{"formula": "Ba2CoF6", "sg": "I4/mmm", "xc": "HSE06", "computed E_gap [eV]": 5.01}
{"formula": "CeGdCu2O2Se2", "sg": "P4mm", "xc": "HSE06", "computed E_gap [eV]": 2.36}